DFT results

Compound & Symmetry & System & Theory & Remark & Substitutional energy [eV] \\
\hline
tetragonal Sn$_2$Si$_5$Ge$_7$ & I$\bar{4}$m2 & Sb$_{Ge}$ center (site 1 of 4), 1 of 14 replaced & LDA & - & 0.93 \\
orthorhombic Li$_2$MgCl$_4$ & Cmmm & Sb$_{Mg}$ center, 1 of 4 replaced & BEEF-vdW & doubtful: it includes the strain energy of another functional's geometry & 5.32 \\